Compound	System	Functional	Remark	Result
isolated neutral Sr–Hg atom pair	lowest-lying state found, measured from the free-atom dissociation limit	scalar-relativistic PBE0	not checked against measurements	interatomic potential energy U(r) at r = 0.35 Å 10305.0 eV; interatomic potential energy U(r) at r = 0.4 Å 7107.4 eV; interatomic potential energy U(r) at r = 0.45 Å 4994.0 eV; interatomic potential energy U(r) at r = 0.5 Å 3551.5 eV; interatomic potential energy U(r) at r = 0.6 Å 1928.0 eV; interatomic potential energy U(r) at r = 0.7 Å 1129.8 eV
isolated neutral He–La atom pair	lowest-lying state found, measured from the free-atom dissociation limit	scalar-relativistic LDA	not checked against measurements	interatomic potential energy U(r) at r = 1.4 Å 6.009 eV; interatomic potential energy U(r) at r = 1.5 Å 3.990 eV; interatomic potential energy U(r) at r = 1.6 Å 2.596 eV; interatomic potential energy U(r) at r = 1.8 Å 1.036 eV; interatomic potential energy U(r) at r = 2 Å 0.405 eV; interatomic potential energy U(r) at r = 2.2 Å 0.164 eV
isolated neutral Na–Se atom pair	lowest-lying state found, measured from the free-atom dissociation limit	scalar-relativistic ωB97M-V	not checked against measurements	interatomic potential energy U(r) at r = 0.5 Å 763.6 eV; interatomic potential energy U(r) at r = 0.6 Å 448.7 eV; interatomic potential energy U(r) at r = 0.7 Å 265.1 eV; interatomic potential energy U(r) at r = 0.8 Å 156.9 eV; interatomic potential energy U(r) at r = 0.9 Å 95.64 eV; interatomic potential energy U(r) at r = 1 Å 60.49 eV
isolated neutral F–Mn atom pair	lowest-lying state found, measured from the free-atom dissociation limit	scalar-relativistic CCSD(T)	not checked against measurements	interatomic potential energy U(r) at r = 0.125 Å 10964.4 eV; interatomic potential energy U(r) at r = 0.15 Å 7950.8 eV; interatomic potential energy U(r) at r = 0.2 Å 4527.2 eV; interatomic potential energy U(r) at r = 0.25 Å 2805.9 eV; interatomic potential energy U(r) at r = 0.3 Å 1868.6 eV; interatomic potential energy U(r) at r = 0.35 Å 1310.4 eV
isolated neutral Ti–Ba atom pair	lowest-lying state found, measured from the free-atom dissociation limit	scalar-relativistic r2SCAN	not checked against measurements; r2SCAN's free Ti atom has a configuration that isn't the lowest in CCSD(T)	interatomic potential energy U(r) at r = 1 Å 174.3 eV; interatomic potential energy U(r) at r = 1.1 Å 114.3 eV; interatomic potential energy U(r) at r = 1.2 Å 76.60 eV; interatomic potential energy U(r) at r = 1.3 Å 51.60 eV; interatomic potential energy U(r) at r = 1.4 Å 34.46 eV; interatomic potential energy U(r) at r = 1.5 Å 22.94 eV
isolated neutral Cu–Hg atom pair	lowest-lying state found, measured from the free-atom dissociation limit	scalar-relativistic CCSD(T)	not checked against measurements	interatomic potential energy U(r) at r = 2.4 Å -0.225 eV
an isolated pair of neutral Zr and Hg atoms	lowest electronic state found, relative to the separate atoms	scalar-relativistic LDA	not checked against measurements	interatomic potential energy U(r) at r = 0.8 Å 700.6 eV; interatomic potential energy U(r) at r = 0.9 Å 425.6 eV; interatomic potential energy U(r) at r = 1 Å 264.8 eV; interatomic potential energy U(r) at r = 1.1 Å 168.5 eV; interatomic potential energy U(r) at r = 1.2 Å 109.2 eV; interatomic potential energy U(r) at r = 1.3 Å 71.78 eV
an isolated pair of neutral Be and Zn atoms	lowest electronic state found, relative to the separate atoms	scalar-relativistic Hartree-Fock	not checked against measurements	interatomic potential energy U(r) at r = 0.8 Å 56.26 eV; interatomic potential energy U(r) at r = 0.9 Å 36.63 eV; interatomic potential energy U(r) at r = 1 Å 25.09 eV; interatomic potential energy U(r) at r = 1.1 Å 17.85 eV; interatomic potential energy U(r) at r = 1.2 Å 13.05 eV; interatomic potential energy U(r) at r = 1.3 Å 9.566 eV
an isolated pair of neutral C and Hg atoms	lowest electronic state found, relative to the separate atoms	scalar-relativistic Hartree-Fock	not checked against measurements	interatomic potential energy U(r) at r = 0.2 Å 7570.0 eV; interatomic potential energy U(r) at r = 0.25 Å 4688.3 eV; interatomic potential energy U(r) at r = 0.3 Å 3076.8 eV; interatomic potential energy U(r) at r = 0.35 Å 2079.8 eV; interatomic potential energy U(r) at r = 0.4 Å 1452.0 eV; interatomic potential energy U(r) at r = 0.45 Å 1046.9 eV
isolated neutral F–Rb atom pair	lowest-lying state found, measured from the free-atom dissociation limit	scalar-relativistic r2SCAN	not checked against measurements	interatomic potential energy U(r) at r = 1.6 Å -0.230 eV; interatomic potential energy U(r) at r = 1.8 Å -3.367 eV
an isolated pair of neutral B and Re atoms	lowest electronic state found, relative to the separate atoms	scalar-relativistic LDA	not checked against measurements	interatomic potential energy U(r) at r = 0.5 Å 578.3 eV; interatomic potential energy U(r) at r = 0.6 Å 322.0 eV
an isolated pair of neutral N and Pd atoms	lowest electronic state found, relative to the separate atoms	scalar-relativistic CCSD(T)	not checked against measurements	interatomic potential energy U(r) at r = 0.15 Å 10556.3 eV; interatomic potential energy U(r) at r = 0.2 Å 6191.8 eV; interatomic potential energy U(r) at r = 0.25 Å 3872.9 eV; interatomic potential energy U(r) at r = 0.3 Å 2526.3 eV; interatomic potential energy U(r) at r = 0.35 Å 1719.0 eV; interatomic potential energy U(r) at r = 0.4 Å 1217.1 eV
isolated neutral F–Al atom pair	lowest-lying state found, measured from the free-atom dissociation limit	scalar-relativistic Hartree-Fock	not checked against measurements	interatomic potential energy U(r) at r = 0.35 Å 818.3 eV; interatomic potential energy U(r) at r = 0.4 Å 575.9 eV; interatomic potential energy U(r) at r = 0.45 Å 417.0 eV; interatomic potential energy U(r) at r = 0.5 Å 310.6 eV; interatomic potential energy U(r) at r = 0.6 Å 187.2 eV; interatomic potential energy U(r) at r = 0.7 Å 124.3 eV
isolated neutral Mo–La atom pair	lowest-lying state found, measured from the free-atom dissociation limit	scalar-relativistic LDA	not checked against measurements	interatomic potential energy U(r) at r = 0.35 Å 8819.4 eV; interatomic potential energy U(r) at r = 0.4 Å 6070.7 eV; interatomic potential energy U(r) at r = 0.45 Å 4365.2 eV; interatomic potential energy U(r) at r = 0.5 Å 3226.1 eV; interatomic potential energy U(r) at r = 0.6 Å 1824.0 eV; interatomic potential energy U(r) at r = 0.7 Å 1048.1 eV
isolated neutral Zr–Os atom pair	lowest-lying state found, measured from the free-atom dissociation limit	scalar-relativistic ωB97M-V	not checked against measurements	interatomic potential energy U(r) at r = 0.8 Å 626.3 eV; interatomic potential energy U(r) at r = 0.9 Å 372.2 eV; interatomic potential energy U(r) at r = 1 Å 222.1 eV
an isolated pair of neutral Ar and Cd atoms	lowest electronic state found, relative to the separate atoms	scalar-relativistic CCSD(T)	not checked against measurements	interatomic potential energy U(r) at r = 0.8 Å 326.8 eV; interatomic potential energy U(r) at r = 0.9 Å 203.7 eV; interatomic potential energy U(r) at r = 1 Å 132.7 eV; interatomic potential energy U(r) at r = 1.1 Å 89.38 eV; interatomic potential energy U(r) at r = 1.2 Å 61.36 eV; interatomic potential energy U(r) at r = 1.3 Å 42.52 eV
an isolated pair of neutral Ga and Rh atoms	lowest electronic state found, relative to the separate atoms	scalar-relativistic r2SCAN	not checked against measurements	interatomic potential energy U(r) at r = 0.7 Å 623.8 eV; interatomic potential energy U(r) at r = 0.8 Å 375.0 eV; interatomic potential energy U(r) at r = 0.9 Å 233.7 eV; interatomic potential energy U(r) at r = 1 Å 147.1 eV; interatomic potential energy U(r) at r = 1.1 Å 92.56 eV; interatomic potential energy U(r) at r = 1.2 Å 57.44 eV
isolated neutral Xe–Hf atom pair	lowest-lying state found, measured from the free-atom dissociation limit	scalar-relativistic MP2	not checked against measurements; lacks spin-orbit coupling, which matters here	interatomic potential energy U(r) at r = 1.2 Å 138.6 eV; interatomic potential energy U(r) at r = 1.3 Å 95.98 eV; interatomic potential energy U(r) at r = 1.4 Å 66.92 eV; interatomic potential energy U(r) at r = 1.5 Å 46.34 eV; interatomic potential energy U(r) at r = 1.6 Å 32.38 eV; interatomic potential energy U(r) at r = 1.8 Å 16.14 eV
an isolated pair of neutral Co and Ge atoms	lowest electronic state found, relative to the separate atoms	scalar-relativistic PBE0	not checked against measurements	interatomic potential energy U(r) at r = 0.6 Å 741.2 eV; interatomic potential energy U(r) at r = 0.7 Å 438.6 eV; interatomic potential energy U(r) at r = 0.8 Å 263.1 eV; interatomic potential energy U(r) at r = 0.9 Å 158.5 eV; interatomic potential energy U(r) at r = 1 Å 96.24 eV; interatomic potential energy U(r) at r = 1.1 Å 58.45 eV
isolated neutral B–I atom pair	lowest-lying state found, measured from the free-atom dissociation limit	scalar-relativistic ωB97M-V	not checked against measurements	interatomic potential energy U(r) at r = 0.2 Å 5129.1 eV; interatomic potential energy U(r) at r = 0.25 Å 3208.5 eV; interatomic potential energy U(r) at r = 0.3 Å 2116.0 eV; interatomic potential energy U(r) at r = 0.35 Å 1470.3 eV; interatomic potential energy U(r) at r = 0.4 Å 1066.8 eV; interatomic potential energy U(r) at r = 0.45 Å 795.5 eV
isolated neutral Rb–Ba atom pair	lowest-lying state found, measured from the free-atom dissociation limit	scalar-relativistic ωB97M-V	not checked against measurements	interatomic potential energy U(r) at r = 0.35 Å 8053.8 eV; interatomic potential energy U(r) at r = 0.4 Å 5513.3 eV; interatomic potential energy U(r) at r = 0.45 Å 3930.9 eV; interatomic potential energy U(r) at r = 0.5 Å 2911.1 eV; interatomic potential energy U(r) at r = 0.6 Å 1698.2 eV; interatomic potential energy U(r) at r = 0.7 Å 1008.1 eV
isolated neutral Ca–Pd atom pair	lowest-lying state found, measured from the free-atom dissociation limit	scalar-relativistic LDA	not checked against measurements	interatomic potential energy U(r) at r = 1.2 Å 42.15 eV; interatomic potential energy U(r) at r = 1.3 Å 25.05 eV; interatomic potential energy U(r) at r = 1.4 Å 14.07 eV; interatomic potential energy U(r) at r = 1.5 Å 7.088 eV; interatomic potential energy U(r) at r = 1.6 Å 2.715 eV; interatomic potential energy U(r) at r = 1.8 Å -1.622 eV
isolated neutral K–Ru atom pair	lowest-lying state found, measured from the free-atom dissociation limit	scalar-relativistic ωB97M-V	not checked against measurements	interatomic potential energy U(r) at r = 2 Å 0.701 eV; interatomic potential energy U(r) at r = 2.2 Å -0.003 eV; interatomic potential energy U(r) at r = 2.4 Å -0.575 eV; interatomic potential energy U(r) at r = 2.6 Å -0.955 eV
isolated neutral Al–I atom pair	lowest-lying state found, measured from the free-atom dissociation limit	scalar-relativistic LDA	not checked against measurements	interatomic potential energy U(r) at r = 0.25 Å 7355.7 eV; interatomic potential energy U(r) at r = 0.3 Å 4901.0 eV; interatomic potential energy U(r) at r = 0.35 Å 3399.4 eV; interatomic potential energy U(r) at r = 0.4 Å 2397.8 eV; interatomic potential energy U(r) at r = 0.45 Å 1735.9 eV; interatomic potential energy U(r) at r = 0.5 Å 1289.7 eV
isolated neutral C–Cl atom pair	lowest-lying state found, measured from the free-atom dissociation limit	scalar-relativistic LDA	not checked against measurements	interatomic potential energy U(r) at r = 0.1 Å 7729.6 eV; interatomic potential energy U(r) at r = 0.125 Å 5437.4 eV; interatomic potential energy U(r) at r = 0.15 Å 4029.7 eV; interatomic potential energy U(r) at r = 0.2 Å 2440.1 eV; interatomic potential energy U(r) at r = 0.25 Å 1577.7 eV; interatomic potential energy U(r) at r = 0.3 Å 1056.0 eV
isolated neutral V–Te atom pair	lowest-lying state found, measured from the free-atom dissociation limit	scalar-relativistic LDA	not checked against measurements	interatomic potential energy U(r) at r = 1.3 Å 46.17 eV; interatomic potential energy U(r) at r = 1.4 Å 29.38 eV; interatomic potential energy U(r) at r = 1.5 Å 18.17 eV; interatomic potential energy U(r) at r = 1.6 Å 10.35 eV; interatomic potential energy U(r) at r = 1.8 Å 1.282 eV; interatomic potential energy U(r) at r = 2 Å -2.717 eV
an isolated pair of neutral Cs and Bi atoms	lowest electronic state found, relative to the separate atoms	scalar-relativistic LDA	not checked against measurements	interatomic potential energy U(r) at r = 0.9 Å 621.7 eV; interatomic potential energy U(r) at r = 1 Å 398.7 eV; interatomic potential energy U(r) at r = 1.1 Å 261.3 eV
isolated neutral Ga–Pt atom pair	lowest-lying state found, measured from the free-atom dissociation limit	scalar-relativistic Hartree-Fock	not checked against measurements; lacks spin-orbit coupling, which matters here	interatomic potential energy U(r) at r = 1 Å 188.2 eV; interatomic potential energy U(r) at r = 1.1 Å 120.1 eV; interatomic potential energy U(r) at r = 1.2 Å 75.83 eV; interatomic potential energy U(r) at r = 1.3 Å 47.39 eV; interatomic potential energy U(r) at r = 1.4 Å 29.22 eV; interatomic potential energy U(r) at r = 1.5 Å 17.61 eV
an isolated pair of neutral B and Mo atoms	lowest electronic state found, relative to the separate atoms	scalar-relativistic PBE0	not checked against measurements	interatomic potential energy U(r) at r = 1.5 Å -0.299 eV; interatomic potential energy U(r) at r = 1.6 Å -1.300 eV
an isolated pair of neutral Ti and Cu atoms	lowest electronic state found, relative to the separate atoms	scalar-relativistic Hartree-Fock	not checked against measurements	interatomic potential energy U(r) at r = 0.5 Å 1115.1 eV; interatomic potential energy U(r) at r = 0.6 Å 575.9 eV; interatomic potential energy U(r) at r = 0.7 Å 321.0 eV; interatomic potential energy U(r) at r = 0.8 Å 191.8 eV; interatomic potential energy U(r) at r = 0.9 Å 119.8 eV; interatomic potential energy U(r) at r = 1 Å 76.37 eV
an isolated pair of neutral Ar and Rh atoms	lowest electronic state found, relative to the separate atoms	scalar-relativistic LDA	not checked against measurements	interatomic potential energy U(r) at r = 1.2 Å 43.57 eV; interatomic potential energy U(r) at r = 1.3 Å 27.77 eV; interatomic potential energy U(r) at r = 1.4 Å 17.51 eV; interatomic potential energy U(r) at r = 1.5 Å 10.81 eV; interatomic potential energy U(r) at r = 1.6 Å 6.452 eV; interatomic potential energy U(r) at r = 1.8 Å 1.696 eV
isolated neutral Sr–Y atom pair	lowest-lying state found, measured from the free-atom dissociation limit	scalar-relativistic PBE0	not checked against measurements	interatomic potential energy U(r) at r = 0.3 Å 9310.7 eV; interatomic potential energy U(r) at r = 0.35 Å 6207.3 eV; interatomic potential energy U(r) at r = 0.4 Å 4343.4 eV; interatomic potential energy U(r) at r = 0.45 Å 3180.0 eV; interatomic potential energy U(r) at r = 0.5 Å 2291.6 eV; interatomic potential energy U(r) at r = 0.6 Å 1241.8 eV